Calculated properties

1. ZnCdSn2O6 in Cm: PBE+D3 E_form -1.37 eV atom⁻¹
2. Co2AlSi2 in P-3m1: revPBE (remark: doubtful: it includes the strain energy of another functional's geometry) E_form -0.47 eV atom⁻¹
3. α-quartz silicon(IV) oxide in P3221: DFT-PBE (remark: doubtful: it includes the strain energy of another functional's geometry) E_form -2.80 eV atom⁻¹ [observed: formation enthalpy = -910.94 kJ/mol, or -3.1471 eV/atom (alpha quartz)]
4. iron monoselenide in P4/nmm, isolated sheet, 1L: rev-vdW-DF2 (remark: doubtful) E_form -0.20 eV atom⁻¹
5. ordered Mo0.5W0.5S2 in C2/m: PBE+D3(BJ) E_form -0.99 eV atom⁻¹
6. RbAgIn2Br8 in P-1: r2SCAN+D3(BJ) (remark: doubtful: it includes the strain energy of another functional's geometry) E_form -1.24 eV atom⁻¹
7. L12 AgAu3: PET-OMAD-S (machine-learned potential) E_form -0.04 eV atom⁻¹
8. Mg2CaCl6 in C2/m, sheet, 1 layer: PBE+D3(BJ) E_form -2.13 eV atom⁻¹
9. dinickel boride in I4/mcm: DFT-PBEsol E_form -0.34 eV atom⁻¹ [observed: formation enthalpy = -63.8 kJ/mol, or -0.22 eV/atom (tetragonal, 298 K)]
10. Na4Sb4Se7S in R3m: DFT-PBEsol E_form -0.64 eV atom⁻¹
11. ordered InP0.2As0.8 in I-4: r2SCAN+rVV10 (remark: doubtful: it includes the strain energy of another functional's geometry) E_form -0.36 eV atom⁻¹
12. Ba2SrPbSn4O12 in I4/mmm: DFT-r2SCAN E_form -2.27 eV atom⁻¹
13. ordered Mg0.5Cd0.5S in P3m1: PW91 (remark: doubtful: it includes the strain energy of another functional's geometry) E_form -1.08 eV atom⁻¹
14. β-indium(II) selenide, isolated sheet, 1L: PBEsol+D3(BJ) (remark: doubtful: it includes the strain energy of another functional's geometry) E_form -0.32 eV atom⁻¹
15. ordered Hf0.5Zr0.5S2 in C2/m: PET-OMat-S+D3(BJ) (machine-learned potential) E_form -1.69 eV atom⁻¹
16. Li3Cd3Ag6Sn4 in Cm: WC (remark: doubtful: it includes the strain energy of another functional's geometry) E_form -0.14 eV atom⁻¹